HSE06 predicts that Sn vacancy in BaAg2SnSeS3 [P1] (remark: further charges may be stable) has a charge-state transition level (1-/2-) referenced to the VBM of 0.17 eV and a charge-state transition level (1-/2-) under the CBM of 1.04 eV.
r²SCAN with HSE06 band edges predicts that an Al dopant on a Hf site in monoclinic HfMo2O8 [#15] has a charge-state transition level (3+/2+) referenced to the VBM of 0.26 eV.
PBE0 gives a Ca dopant on a Zr site next to a N dopant on an O site in m-ZrO2 (remark: Ca_Zr–N_O(+5) may not be converged) a charge-state transition level (5+/3+) referenced to the VBM of 0.91 eV.
r²SCAN with HSE06 band edges gives Mn on Hf's site in Li2HfO3 [C2/c] (remark: further charges may be stable) a charge-state transition level (0/1-) referenced to the VBM of 3.28 eV and a charge-state transition level (0/1-) under the CBM of 2.74 eV.